Compound; Space group; Theory; Minimum first-shell distance around C [angstrom]; Longest center-to-vertex distance in the C coordination polyhedron [angstrom]
monoclinic LaKC2O6; No. 8; PBEsol; 1.250; 1.320